Simulation summary

Task: estimate the r2SCAN+rVV10 with HSE06 band edges result for Fm-3m HfO2(110) on F-43m BeSe(110).
Answer: valence band lineup (HfO2 measured from BeSe) -2.55 eV and conduction band lineup (HfO2 measured from BeSe) -0.451 eV

Task: estimate the r2SCAN+rVV10 result for P63/mmc AuSn(0001) on R-3m KLaO2(0001) (remark: this method failed a lab check: work of separation).
Answer: interfacial work of separation 0.799 J/m^2

Q: What does r2SCAN+rVV10 give for CdCN2 (01-12) on a TiO2 (110) [P42/mnm] substrate?
A: The interfacial work of separation is 0.626 J/m^2, the d_min (film–substrate) is 2.01 Å and the interfacial dipole is -1.00 eV.

Task: estimate the r2SCAN+rVV10 result for YOBr on PtSe2.
Answer: areal binding energy 11.7 meV/Å², interlayer separation 3.53 Å and interfacial dipole -0.122 eV

Q: What does r2SCAN+rVV10 give for Fm-3m AgBr(110) on F-43m BAs(110)?
A: The interfacial work of separation is 0.914 J/m^2, the d_min (film–substrate) is 2.07 Å and the interfacial dipole is -0.0673 eV.

Q: What does r2SCAN+rVV10 give for monolayer SnSe2 on Ga(010) (remark: the sheet didn't stay whole)?
A: The work of separation without relaxation is 3.79 J/m^2, the interface distance d is 1.73 Å, the work function Φ of the contact is 4.82 eV and the change in vacuum level upon adsorption of the 2D material is 0.605 eV.

Q: What does HSE06 + spin-orbit coupling give for the Si0.21875Ge0.78125/Si0.34375Ge0.65625 heterojunction, pseudomorphic on Si0.34375Ge0.65625(001)?
A: The conduction band lineup (Si0.34375Ge0.65625 measured from Si0.21875Ge0.78125) is -0.0943 eV, the valence band lineup (Si0.21875Ge0.78125 measured from Si0.34375Ge0.65625) is 0.126 eV, the calculated band gap E_g of Si0.21875Ge0.78125 is 0.905 eV and the calculated band gap E_g of Si0.34375Ge0.65625 is 0.937 eV.

Q: What does r2SCAN+rVV10 give for TiW (111) [bcc (111)] on a Sn2S3 (001) substrate (remark: this method failed a lab check: work of separation)?
A: The interfacial work of separation is 3.88 J/m^2.

Q: What does r2SCAN+rVV10 give for Fm-3m TiC(100) on Im-3m W(110), fit 3?
A: The interfacial work of separation is 4.21 J/m^2, the d_min (film–substrate) is 2.17 Å and the contact potential difference (CPD) is -0.312 eV.

Task: estimate the r2SCAN+rVV10 result for KPrS2 (10-14) on a Ge (110) substrate.
Answer: interfacial work of separation 0.601 J/m^2, d_min (film–substrate) 2.44 Å and interfacial dipole -1.73 eV

Q: What does DFT-r2SCAN give for monoclinic Sr2MgTeO6 (space group C2/m)?
A: The adhesion work on the Pd(001) surface (r2SCAN meta-GGA) is 0.67 J/m^2, the r²SCAN-calculated excess energy per unit area of the interface with Pd(001) is 2.54 J/m^2 and the r2SCAN wetting ratio with Pd(001) is 0.19.

Q: What does r2SCAN+rVV10 give for cubic ZrO2 (111) on a MgGeAs2 (100) substrate?
A: The interfacial work of separation is 0.876 J/m^2, the d_min (film–substrate) is 1.99 Å and the interfacial dipole is -0.591 eV.

Q: What does r2SCAN+rVV10 with HSE06 band edges give for the ThN (110)/V2MoO8 (010) contact (remark: this method failed a lab check: a barrier's change between two metals on one substrate)?
A: The electron injection barrier is -0.329 eV and the hole injection barrier is 2.28 eV.

Task: estimate the r2SCAN+rVV10 result for SiSe2 (010) on an InAs (110) substrate.
Answer: interfacial work of separation 0.205 J/m^2, d_min (film–substrate) 3.25 Å and interfacial dipole -0.342 eV

Task: estimate the r2SCAN+rVV10 result for the Nb (110)/CaZrO3 (001) interface.
Answer: interface spacing 1.50 Å

Task: estimate the r2SCAN+rVV10 result for CsPbF3 (110) on a Ca4Sb2O (001) substrate, fit 2.
Answer: interfacial work of separation 0.648 J/m^2, d_min (film–substrate) 2.19 Å and interfacial dipole -1.10 eV